Simulation summary

formula & case & theory & remark & adsorption energy before reaction (negative if bound) [eV] \\
\hline
OH-terminated α-quartz SiO$_{2}$(0001) (9.7 geminal silanols/nm²) & etch step (*O)2SiF2 + HF(g) → (*O)SiF3 + *OH (HF breaking the Si-O back bond, with a neighbouring group of the surface as the proton's relay), 1.44 nm² slab cell & rev-vdW-DF2//r2SCAN+rVV10 & not checked against measurements & -0.62 \\